Mn3Fe3Pt2Ni4 (P2/m, no. 10); SevenNet-l3i5 (machine-learned potential) (remark: doubtful: it relaxed to a cell whose proportions differ from the given one's by over 8%); compression modulus: 235 GPa
Hf3TiFe4 (P4/mmm, no. 123); SevenNet-l3i5 (machine-learned potential); compression modulus: 184 GPa
ZrFeNi6 (P4/mmm, no. 123); MACE-MPA-0 (machine-learned potential); compression modulus: 192 GPa
InMnGe (P4/nmm); PET-OMat-S (machine-learned potential); compression modulus: 58 GPa